Simulation summary

DD-PBE0 on HSE06 geometries predicts that Au on Si's site next to Sn on Si's site in diamond cubic Si (Fd-3m) (charge 0, spin 1/2, about Cs symmetry, nucleus: Au with 3 Si at 2.36 to 2.40 Å and 1 Sn at 2.67 Å, part of the defect, 2.4 Å from the atom with the most spin) (remark: transition-metal guests' couplings missed their lab check; the orbital term is left out, and may be large) has an isotropic HFCC of gold-197 of -23.5 MHz and an axial hyperfine constant b of the ¹⁹⁷Au nucleus (where A∥ = a + 2b) of 17.7 MHz.